First-principles data

Calculations on an O atom (bonded to 3 In; 3.91 Å from the defect) at an O vacancy holding one H (charge +1; as H on metal; the missing O was bonded to 3 In; nearest metals In at 2.1 Å, In at 2.2 Å, In at 2.3 Å, In at 3.1 Å and In at 3.2 Å) in amorphous In2O3 with r2SCAN (remark: such values missed their lab check; a learned potential made the glass) yield a NQCC C_Q for ¹⁷O of 6.18 MHz and an EFG tensor asymmetry of 0.18.
Calculations on an O atom (bonded to 2 In and 1 Ga at 1.91 to 2.10 Å) in amorphous In-Ga-O with In:Ga = 3:1 (quenched, defect-free, sample ID 5) with HSE06 on r²SCAN geometries (remark: such values missed their lab check; a learned potential made the glass) yield a NQCC C_Q for ¹⁷O of 4.77 MHz.